First-principles data

AlB2-type ZrB2 (P6/mmm) was studied in PBEsol, where its product of resistivity and electron mean free path along the c direction equals 24.89 10⁻¹⁶ Ω m². Within r2SCAN, TaNbN2 (P4/mmm) (in the TaNbC2 lattice) is found to have a product of resistivity and electron mean free path along the c direction of 5.346 10⁻¹⁶ Ω m². HfTa2CN2 (P3m1) (in the HfZr2CN2 lattice) was studied in PBEsol, where its product of resistivity and electron mean free path along the c direction equals 7.843 10⁻¹⁶ Ω m². Within PBEsol, 3R-CaGe2 (R-3m) is found to have a product of resistivity and electron mean free path along the c direction of 40.53 10⁻¹⁶ Ω m². Within PBEsol, BaSi2 (R-3m) is found to have a product of resistivity and electron mean free path along the c direction of 25.42 10⁻¹⁶ Ω m². Within r2SCAN, Ta2Si (I4/mcm) (at 12 GPa) is found to have a product of resistivity and electron mean free path along the c direction of 15.13 10⁻¹⁶ Ω m². Within r2SCAN, TaZr2C2N (P3m1) (in the HfZr2C2N lattice) is found to have a product of resistivity and electron mean free path along the c direction of 20.36 10⁻¹⁶ Ω m². LaCu2Si2 (I4/mmm) was studied in PBEsol, where its product of resistivity and electron mean free path along the c direction equals 13.22 10⁻¹⁶ Ω m². hexagonal WC (P-6m2) was studied in PBE, where its product of resistivity and electron mean free path along the c direction equals 27.97 10⁻¹⁶ Ω m². kotulskite (PdTe) (P63/mmc) was studied in PBEsol, where its product of resistivity and electron mean free path along the c direction equals 6.753 10⁻¹⁶ Ω m². Within PBEsol, nickeline (NiAs) (P63/mmc) is found to have a product of resistivity and electron mean free path along the c direction of 7.713 10⁻¹⁶ Ω m². Within PBEsol, 4H hexagonal Ag (input structure in space group P63/mmc) is found to have a product of resistivity and electron mean free path along the c direction of 8.773 10⁻¹⁶ Ω m². zeta′-Au5Sn was studied in PBEsol, where its product of resistivity and electron mean free path along the c direction equals 16.94 10⁻¹⁶ Ω m². W3Ti2 (I4/mmm) (in the W3Mo2 lattice) was studied in PBEsol, where its product of resistivity and electron mean free path along the c direction equals 11.57 10⁻¹⁶ Ω m². Within PBEsol, B2 MgPd (+2% isotropic strain within the (001) plane) is found to have a product of resistivity and electron mean free path along the c direction of 15.46 10⁻¹⁶ Ω m² and a mean in-plane normal stress in the tension-positive convention of 0.147 GPa. Within PBEsol, CaCu5 (P6/mmm) is found to have a product of resistivity and electron mean free path along the c direction of 6.635 10⁻¹⁶ Ω m². Within revPBE, α-Ti (at 12 GPa) is found to have a product of resistivity and electron mean free path along the c direction of 8.972 10⁻¹⁶ Ω m². Within PBEsol, TaSb2 (I4/mcm) is found to have a product of resistivity and electron mean free path along the c direction of 9.860 10⁻¹⁶ Ω m². Zr2HfN3 (P-3m1) (in the Zr2TiN3 lattice) was studied in r2SCAN, where its product of resistivity and electron mean free path along the c direction equals 7.688 10⁻¹⁶ Ω m². Within PBEsol, cubic ReO3 (Pm-3m) ((001) in-plane biaxial strain of +2.4%, no out-of-plane cell relaxation) is found to have a product of resistivity and electron mean free path along the c direction of 13.44 10⁻¹⁶ Ω m², an energy relative to the unstrained structure of 31.26 meV/atom and a mean in-plane normal stress in the tension-positive convention of 14.87 GPa. breithauptite (NiSb) was studied in PBEsol, where its product of resistivity and electron mean free path along the c direction equals 10.21 10⁻¹⁶ Ω m². RuAl (P4/mmm) (on the lattice of RuIr) was studied in PBEsol, where its product of resistivity and electron mean free path along the c direction equals 5.695 10⁻¹⁶ Ω m². Within PBEsol, Cu2Al3 (P-3m1) is found to have a product of resistivity and electron mean free path along the c direction of 14.39 10⁻¹⁶ Ω m². Within r2SCAN, TiWGe4 (P4/mmm) is found to have a product of resistivity and electron mean free path along the c direction of 21.28 10⁻¹⁶ Ω m². Within r2SCAN, NaCl-type HfC ([001] axis strained uniaxially by +3%) is found to have a product of resistivity and electron mean free path along the c direction of 28.90 10⁻¹⁶ Ω m², an energy relative to the unstrained structure of 14.99 meV/atom and a tension-positive uniaxial stress of 12.29 GPa. AlB2 (P6/mmm) was studied in PBEsol, where its product of resistivity and electron mean free path along the c direction equals 6.737 10⁻¹⁶ Ω m². Within r2SCAN, HfZr2CN2 (P-3m1) (in the HfNb2CN2 lattice) is found to have a product of resistivity and electron mean free path along the c direction of 10.34 10⁻¹⁶ Ω m². Hf2Ge (I4/mcm) (+0.75% isotropic strain within the (001) plane) was studied in PBEsol, where its product of resistivity and electron mean free path along the c direction equals 10.29 10⁻¹⁶ Ω m², its energy relative to the unstrained structure equals 2.019 meV/atom and its mean in-plane normal stress in the tension-positive convention equals 2.180 GPa. AlB2-type HfB2 (P6/mmm) was studied in vdW-DF-cx, where its product of resistivity and electron mean free path along the c direction equals 23.68 10⁻¹⁶ Ω m². Within PBEsol, Hf2TiN3 (P-3m1) is found to have a product of resistivity and electron mean free path along the c direction of 8.550 10⁻¹⁶ Ω m². Within LDA, L1₁-ordered PtCu ([0001] axis strained uniaxially by +4.5%) is found to have a product of resistivity and electron mean free path along the c direction of 11.26 10⁻¹⁶ Ω m², an energy relative to the unstrained structure of 22.55 meV/atom and a tension-positive uniaxial stress of 12.00 GPa. HfWMoC2 (R3m) (in the TiWMoC2 lattice) was studied in PBEsol, where its product of resistivity and electron mean free path along the c direction equals 7.278 10⁻¹⁶ Ω m².